First-principles data

According to r²SCAN, Nb on Si's site at the Si core of the 90° Shockley partial in SiC (F-43m) (Burgers vector 1/6⟨112⟩, line along ⟨110⟩, glide plane (111), core structure: glide set, with the double-period reconstruction, one defect per 12.3 Å of line) (remark: not checked against measurements) has an ε(+1/0) − E_VBM,bulk at the core of 1.37 eV.

At the r²SCAN level, interstitial Be at the full screw dislocation core in Si (elemental silicon) (Fd-3m) (Burgers vector 1/2⟨110⟩, line along ⟨110⟩, core structure: glide set, reconstructed with a double period, one defect per 15.4 Å of line) (remark: not checked against measurements) shows a (+2/+1) transition level above the bulk valence band maximum for the defect in bulk material of 0.14 eV and a (+1/0) transition level above the bulk valence band maximum for the defect in bulk material of 0.55 eV.

According to r²SCAN, Na on Zn's site at the Se core of the 30° Shockley partial in ZnSe (F-43m) (Burgers vector 1/6⟨112⟩, line along ⟨110⟩, glide plane (111), lowest core structure found, one defect per 16.0 Å of line) (remark: not checked against measurements; includes the potential of a charged line, which depends on the cell) has an ε(+1/-1) − E_VBM,bulk at the core of 1.07 eV.

At the r²SCAN level, substitutional V on the Al site at a pure-screw threading dislocation (b = c) in AlN (aluminium nitride) (P63mc) (screw dislocation, b = [0001], line parallel to b, lowest-energy core configuration found, 1 defect per 10.0 Å of dislocation length) (remark: not checked against measurements) shows a (0/-1) transition level above the bulk valence band maximum for the defect in bulk material of 4.18 eV.